Simulation summary

Pd3In2Sn3 (space group R-3m) by HSE06 → heat of formation -0.3 eV per atom
Ni5Pd (space group P4/mmm), magnetic ordering: ferromagnetic by RPA@PBEsol (remark: doubtful: it includes the strain energy of another functional's geometry) → heat of formation 0.0 eV per atom